Computed values

At the r2SCAN+D3(BJ) level, a two-dimensional (2D) nanosheet of hexagonal WSeTe (space group P6<sub>3</sub>mc, hexagonal) (1 monolayer) (remark: doubtful) shows an electron affinity χ of 4.01 eV.

At the revPBE level, the (111) face of L12-ordered Fe<sub>3</sub>Pt (4.2 Å thick film) shows a calculated VBM–CBM gap of 0.00 eV.

At the MACE-MPA-0 (machine-learned potential) level, orthorhombic Ti<sub>4</sub>TaMo<sub>2</sub>Al<sub>9</sub> (space group Pmmm, orthorhombic) shows an isotropic shear modulus μ (Hill approximation) of 55.65 GPa, a VRH Young's modulus of 149.4 GPa and a largest normal-mode wavenumber at the simulation cell's Brillouin-zone center of 328.9 cm-1.

According to DFT-PBEsol, a neutral zinc monovacancy in cubic spinel zinc gallate (28-site supercell) has a net magnetic moment of the simulation cell (spin only) of 2 μB and a max. atomic spin moment m<sub>s</sub> of 0.362 μB.